DFT results

Crystal; Space group; Method; Formation energy from the elements [eV atom⁻¹]
HfTiCN; P4mm, tetragonal; r2SCAN; -1.6
Sn2SiGeO8; Cmmm; PBEsol; -2.0